HSE06 hybrid DFT predicts that the (Lu(Hf)–Zr(Hf)) defect complex in monoclinic HfO2 (charge state 0, total spin 1/2, approximate point group C1) has an integrated spin density summed over all Hf sites of -0.03 electrons, an integrated spin density summed over all Lu sites of 0.00 electrons, an integrated spin density summed over all O sites of 1.03 electrons and an integrated spin density summed over all Zr sites of 0.00 electrons.